At the HSE06@PBE level, ZnAl2SiO6 in P-3m1 (at 4.5 GPa) shows a computed band gap of 2.76 eV.

According to GGA-PBEsol, Ge2 Hf5 Si6 W3 in Pmm2, No. 25 has a computed band gap of 0.00 eV.